Calculated properties

CuCd2GaTe4 (I-4); DFT (r2SCAN); ε_elec from r2SCAN 9.39
TbCoSi3 (I4mm); DFT (r2SCAN); enthalpy of formation -0.64 eV/atom